Simulation summary

When La3NiPt2In3 (P-62m) is calculated with PBEsol+SOC, the energy below which phonons contribute half of the electrical resistivity at 77 K is 10 meV.

We ran r²SCAN on Sc2SiTe (R-3m) and found that its energy below which phonons contribute half of the electrical resistivity at 77 K is 15 meV.

When Y5P4S (I4/m) is calculated with r²SCAN, the energy below which phonons contribute half of the electrical resistivity at 77 K is 18 meV.

We ran r²SCAN on MnP-type rhodium monoarsenide and found that its energy below which phonons contribute half of the electrical resistivity at 77 K is 13 meV.

We ran PBEsol+SOC on ScAu4 (I4/m) and found that its energy below which phonons contribute half of the electrical resistivity at 77 K is 9.3 meV.

We ran r²SCAN on DyPd2Si2 (I4/mmm) and found that its energy below which phonons contribute half of the electrical resistivity at 77 K is 12 meV.

We ran PBEsol+SOC on NiAs-type RhBi (P63/mmc) and found that its energy below which phonons contribute half of the electrical resistivity at 77 K is 6.7 meV.

We ran r²SCAN on Y3PdZn3Si2 (P-62m) and found that its energy below which phonons contribute half of the electrical resistivity at 77 K is 13 meV.